Simulation summary

L21 Au₂MnAl; DFT (PBE); volume per atom: 16 Å³ per atom